Computed values

Formula; Space group; Functional; Result
Zr3Lu4O12; P1; r2SCAN; isochoric specific heat at 298 K 0.318 J/(g K)
MgB9N; R-3m; r2SCAN; "highest mode slope 8.0 cm-1/GPa; highest mode Gruneisen parameter 1.43; least Gruneisen parameter of modes from 50 cm-1 -0.15; bulk modulus 215 GPa"